Simulation summary

rigid-ion Morse (force field) gives triclinic SnTiSiO$_6$ (space group P1, triclinic) a Debye temperature from elastic constants of 414.6 K.